Calculated properties

thermal ALD of TaN on N-terminated ε-TaN(10-11) from TaBr5, then NH3, then H2, doses: 10 Pa for 2 s then 100 Pa for 10 s then 100 Pa for 10 s, with 5 s purges
functional: a mean-field microkinetic model on r2SCAN+rVV10//rev-vdW-DF2 (worse than guessing on published processes)
remark: this model missed its lab check; the model lacks some of a nitride's states, so a lack of growth may be false; etching; that may be false, as this functional puts deposition too far uphill; the amount may depend on the film's assumed reach
net N GPC at 400 °C: -0.18 atoms/nm²
net Ta GPC at 400 °C: -0.18 atoms/nm²

TiN-on-TiN(100) thermal ALD (N/Ti-terminated starting surface, Ti(C6H6)2 pulse then (CH3)3CNH2 pulse), doses: 10 Pa for 2 s then 100 Pa for 10 s, with 5 s purges
functional: a mean-field microkinetic model on optB88-vdW//rev-vdW-DF2 (worse than guessing on published processes)
remark: this model missed its lab check; the model lacks some of a nitride's states, so a lack of growth may be false; growth from the precursor alone may be false; the model has no sink for the precursor's carbon, so any that stays limits growth; no growth of TiN; that may be false, as this functional puts deposition too far uphill; the lack of growth may be false, as a ligand can't leave in the model
net N GPC at 100 °C: 0.00 atoms/nm²
net Ti GPC at 100 °C: 0.00 atoms/nm²